{"compound": "Cu", "space_group": "Fm-3m", "method": "r2SCAN", "remark": "not checked against measurements", "Cu Frenkel pair formation energy for well-separated defects [eV]": 4.50}